Simulation summary

## Ru₃Si₂V in P4/mmm
OFR2 results
remark: doubtful
net spin moment: 0.13 μB/atom

## AgCoY₂ in P4/mmm, (110)-oriented surface, 9.5 Å film
DFT (PBEsol) results
calculated E_gap: 0.00 eV

## MnCo in Pmma, (100) surface, 11.6 Å film
LDA (VWN) results
remark: doubtful: it includes the strain energy of another functional's geometry
surface energy γ: 3.49 J/m²

## LaN₂OTa in P2₁/m, germanium substituting for nitrogen (4-fold site), 1 in 12
TASK results
total spin moment m_s of the cell: 1.002 μB
largest local magnetic moment (spin contribution): 0.322 μB

## AlNiPPd₄ in P4/mmm
hybrid DFT (HSE06) results
density of states within about 0.4 eV of the Fermi energy: 0.140 states/eV per atom

## CuI2Br in P21/m
DFT (r2SCAN) results
bulk modulus B: 15 GPa

## Cs2NaFeCl6 double perovskite in Fm-3m, (110) surface, 14.5 Å film
hybrid DFT (HSE06) results
surface energy γ: 0.20 J/m²

## CuHfPd₂ in Pmmn, niobium substituting for hafnium, 1 in 8
MS-B86bl results
density of states within about 0.4 eV of the Fermi energy: 0.410 states/eV per atom

## CaCu₆Y₂ in P6/mmm, neutral copper interstitial, 27-atom cell, from the pure elements
OFR2 results
remark: doubtful: it includes the strain energy of another functional's geometry
defect formation energy: 0.63 eV

## Mo₂Ta₃W in Cmmm, (100)-oriented surface, 9.2 Å film
HSEsol+SOC results
calculated E_gap: 0.00 eV

## Al₂Au₇Mg in I4/mmm, (110)-oriented surface, 4.3 Å film
DFT (r2SCAN) results
remark: doubtful
density of states within about 0.2 eV of the Fermi energy: 0.411 states/eV per atom

## Al₃Ga₂N₅ in Imm2, silicon substituting for gallium, 1 in 10
DFT (LDA) results
remark: doubtful: it includes the strain energy of another functional's geometry
substitution energy: 0.07 eV